DFT results

Task: estimate the r2SCAN+rVV10 result for the Sr2PdGa10 (101) surface (space group #139) (12.9 Å thick layer) (remark: doubtful).
Answer: density of states within about 0.2 eV of the Fermi energy 0.305 states/eV per atom

Q: What does rMS-RPBEl give for the Mg4ScRh5 (110) surface (space group #123) (4.4 Å thick layer)?
A: The density of states within about 0.2 eV of the Fermi energy is 1.083 states/eV per atom.

Task: estimate the r2SCAN+rVV10+SOC result for the (100) surface of CaLa2Pd (space group Pnma) (11.1 Å film).
Answer: density of states within about 0.2 eV of the Fermi energy 1.191 states/eV per atom

Task: estimate the r2SCAN+D3(BJ) result for PdAu4Ag4 (space group I4/mmm).
Answer: density of states within about 0.2 eV of the Fermi energy 0.233 states/eV per atom

Task: estimate the HSE03+SOC result for Rh2Pt (space group #164).
Answer: density of states within about 0.2 eV of the Fermi energy 1.165 states/eV per atom and avg. Fermi velocity v_F 4.733 10⁵ m/s

Q: What does DFT (r2SCAN) give for the CaRhAsF (100) surface (space group #129) (10.0 Å thick layer)?
A: The density of states within about 0.2 eV of the Fermi energy is 0.209 states/eV per atom.

Q: What does DFT-PBEsol give for the La4Bi2AsN2 (010) surface (space group #12) (4.2 Å thick layer)?
A: The density of states within about 0.2 eV of the Fermi energy is 0.751 states/eV per atom.

Q: What does DFT-PBEsol give for the (100) surface of Nb3Ru4Cu (space group I4/mmm) (8.8 Å film)?
A: The density of states within about 0.2 eV of the Fermi energy is 0.710 states/eV per atom.

Q: What does BEEF-vdW give for the AgInSn (11-20) surface (space group #160) (8.4 Å thick layer)?
A: The density of states within about 0.2 eV of the Fermi energy is 0.389 states/eV per atom.

Task: estimate the hybrid DFT (HSE06) result for the D019 WIr3 (10-10) surface (space group #194) (4.8 Å thick layer) (remark: doubtful).
Answer: density of states within about 0.2 eV of the Fermi energy 0.745 states/eV per atom

Q: What does DFT (r2SCAN) give for the VMo2 (001) surface (space group #12) (8.7 Å thick layer)?
A: The density of states within about 0.2 eV of the Fermi energy is 0.722 states/eV per atom.

Q: What does DFT (LDA) give for a thin film exposing the (001) face of Mo2Pd3 (thickness ≈ 10 Å, indexed as {100} in the underlying cubic cell, Ag substituted for the outermost Pd)?
A: The density of states within about 0.2 eV of the Fermi energy is 1.005 states/eV per atom.